Within r2SCAN, a neutral ytterbium-site vacancy ($\mathrm{V_{Yb}}$) in YbPd$_{2}$Si$_{2}$ (space group I4/mmm) (25-site supercell, all Δμ = 0 relative to the elemental phases) is found to have a ΔE$_{f}$ of 4.0 eV. A (11$\bar{2}$0)-oriented surface of MgBe$_{2}$P$_{2}$ (space group P$\bar{3}$m1) (10.9 Å slab) was studied in LAK, where its electron affinity (EA) equals 3.5 eV. A (100)-oriented surface of Cs$_{2}$Tl$_{3}$Cl$_{5}$ (space group C2/m) (6.7 Å slab) was studied in HSE06, where its calculated electronic band gap equals 4.2 eV. Within r2SCAN, a neutral cobalt-site vacancy ($\mathrm{V_{Co}}$) (16-fold site) in HfCo$_{5}$ (space group F$\bar{4}$3m) (24-atom simulation cell) is found to have a mean outward relaxation of the nearest neighbours around the defect of 0.013 Å and a maximum host-atom displacement of 0.032 Å.